First-principles data

GaAs with 50% GaSb, doped with 10^18.43 cm⁻³ Cd, grown at 500 °C with anion share 0.06
functional: HSE (33% exact exchange) defect and phase energies with PBEsol corrections in mass action
log10 dopant solubility [cm^-3]: 17.78
μ − μ_sat: 0.202 eV

MoS2, doped with 10^20.7 cm⁻³ Nb and 10^20.15 cm⁻³ Cl, grown at 1100 °C with anion share 0.86
functional: our DFT code (r2SCAN)
remark: an upper limit
log10 dopant solubility [cm^-3]: 10.00

CuInSe₂ with 10^18 magnesium dopant atoms per cubic centimetre, synthesized at 950 °C with the anion share set to 1 and the copper share to 1
functional: VASP (PBEsol with hybrid band edges)
remark: a lower limit
log10 dopant solubility [cm^-3]: 21.50

nitrogen-doped ZnO with a dopant concentration of 10^15.3 cm⁻³, annealed at 900 °C after growth at 1000 °C, an anion share of 0.8 and a hydrogen partial pressure of 10^0 bar
functional: our DFT code (r2SCAN)
remark: hydrogen from H2 or its compound with the anion, whichever gives it the lower chemical potential; an upper limit
log10 dopant solubility [cm^-3]: 10.00